Computed values

Calculations on interstitial P in B-Ta2O5 [C2/c] (with the pure elements as reservoirs) with rev-vdW-DF2 with HSE06 band edges (remark: a lower state may be missing; an unsure finite-size correction; not checked against measurements) yield a formation energy with the Fermi level at midgap of -1.69 eV and a most stable charge state with the Fermi level at midgap of 5 e.
Calculations on silicon at the zirconium position (SiZr) in ferroelectric orthorhombic zirconium(IV) oxide (each chemical potential set to the energy per atom of the pure element) with r2SCAN with HSE06 band edges (remark: not checked against measurements) yield a formation energy with the Fermi level at midgap of 4.61 eV and a most stable charge state with the Fermi level at midgap of 0.00 e.
With HSE06 hybrid DFT, we obtain for the fluorine interstitial (F_i) in cubic gallium(III) antimonide (each chemical potential set to the energy per atom of the pure element) (remark: an unsure finite-size correction; a lower state may be missing; not checked against measurements) a formation energy with the Fermi level at midgap of -2.19 eV, a most stable charge state with the Fermi level at midgap of -1 e, a formation energy E_f of the defect with charge +1 for a Fermi level at the top of the valence band of -2.05 eV and a formation energy E_f of the defect with charge -1 for a Fermi level at the top of the valence band of -1.75 eV.
With HSE06 hybrid DFT, we obtain for Ta on Ga's site in zinc-blende GaP [F-43m] (with the pure elements as reservoirs) (remark: a hybrid suits this metal reservoir poorly; not checked against measurements) a formation energy with the Fermi level at midgap of 2.05 eV, a most stable charge state with the Fermi level at midgap of 0.00 e, a formation energy E_f of the defect with charge +2 for a Fermi level at the top of the valence band of 0.97 eV, a formation energy E_f of the defect with charge +1 for a Fermi level at the top of the valence band of 1.24 eV, a formation energy E_f of the defect with charge 0 for a Fermi level at the top of the valence band of 2.05 eV and a formation energy E_f of the defect with charge -1 for a Fermi level at the top of the valence band of 4.14 eV.
With r2SCAN with HSE06 band edges, we obtain for the manganese interstitial (Mn_i) in cubic gallium monoarsenide (each chemical potential set to the energy per atom of the pure element) (remark: a lower state may be missing; not checked against measurements) a formation energy with the Fermi level at midgap of 1.62 eV and a most stable charge state with the Fermi level at midgap of 2 e.
Calculations on Si on W's site in 2H-WS2 [P63/mmc] (with the pure elements as reservoirs) with rev-vdW-DF2 with HSE06 band edges (remark: not checked against measurements) yield a formation energy with the Fermi level at midgap of 3.76 eV and a most stable charge state with the Fermi level at midgap of -1 e.
With HSE06 hybrid DFT, we obtain for Al on Sr's site in cubic SrTiO3 [Pm-3m] (with the pure elements as reservoirs) (remark: not checked against measurements) a formation energy with the Fermi level at midgap of 1.15 eV, a most stable charge state with the Fermi level at midgap of 1 e and a formation energy E_f of the defect with charge +1 for a Fermi level at the top of the valence band of -0.51 eV.
With rev-vdW-DF2 with HSE06 band edges, we obtain for the arsenic interstitial (As_i) in 3C-carborundum [F-43m] (each chemical potential set to the energy per atom of the pure element) (remark: a lower state may be missing; the guest may have taken a host atom's site; not checked against measurements) a formation energy with the Fermi level at midgap of 8.72 eV and a most stable charge state with the Fermi level at midgap of 2 e.